DFT results

At the r²SCAN+rVV10 level, the reaction GaCH3(g) → GaCH3* (adsorption of a growth species) on clean Si(001)-2×1, with its top layer of As (in-plane supercell area of 2.36 nm²) (remark: a bond of the slab itself opens; its k-points omit Γ, so the gap may be too wide) shows a calculated gap of the thin slab with its surface states (before adsorption) of 1.82 eV and a calculated gap of the thin slab with its surface states (with the molecule adsorbed) of 1.80 eV.
According to DFT-r2SCAN, Au on Al's site in alpha-Al2O3 (R-3c) (in its lowest form at each charge) (remark: not checked against measurements) has a defect relaxation volume for q = 0 of 11.3 Å3.
According to r²SCAN+rVV10, a gain peak (mostly the O-H stretch of OH bonded to Si) in the infrared difference spectrum (after less before, reacting groups only, field normal to the surface, 20 cm-1 line width) of the step O-HfCl3* + NH3 → O-HfCl2(NH2)* + HCl (earlier: HfCl4 binds at O-H and loses Cl as HCl) on α-cristobalite SiO2(101) slab bearing 4.9 single silanols (≡Si-OH) per square nanometer of surface (in-plane cell area of 1.6 nm²) (remark: such values missed their lab check in r2SCAN+rVV10; the product may have lower forms) has a harmonic vibrational wavenumber ν̃ of 3823 cm^-1.
At the rev-vdW-DF2 level, Al bearing 2 N(CH3)2 ligands, adsorbed on the mixed Al–Co-terminated (110) facet of CoAl (remark: this method missed its lab check) shows an E_f (vs. Al(s), CH4(g), NH3(g), H2(g)) of 1.13 eV.
According to LAK on r²SCAN geometries, an O atom (bonded to 1 In, 1 Ga and 2 Zn; 3.15 Å from the defect) at interstitial H (charge -1; as H on metal; nearest metals Zn at 1.7 Å, Zn at 1.7 Å, Zn at 2.7 Å, In at 2.9 Å and Zn at 3.0 Å) in non-crystalline In–Ga–Zn oxide with [In]:[Ga]:[Zn] = 1:1:2 (remark: such values missed their lab check; a learned potential made the glass; usually not the lowest form at this charge) has a ¹⁷O NMR quadrupolar coupling parameter C_Q of -4.10 MHz.
At the r²SCAN+rVV10//rev-vdW-DF2 level, the reaction AlHF* → AlH* + F* on W(110) (remark: this method puts whole depositions too far uphill) shows a ΔE_rxn (species adsorbed separately) of 1.01 eV.
At the DFT (LDA) level, a periodic (001) heterostructure of alternating B1-phase SrO and BaO layers (repeated bilayers of 1 and 1 cation planes, free of stress, P4mm symmetry, pseudocubic axes chosen so that a ≤ b) (remark: not checked against measurements; functionals disagree on whether it's polar; the cell is polar, so this may be a frozen ferroelectric's response) shows a polarization estimated from nominal ionic charges of 12.6 μC/cm2.
According to rev-vdW-DF2, the reaction cyclo[CH2CH2CHCHCH]* → CpH* + H* on Si-terminated PtSi(011) (axes b < a < c) (remark: not checked against measurements) has a ΔE_rxn (species adsorbed separately) of -0.36 eV.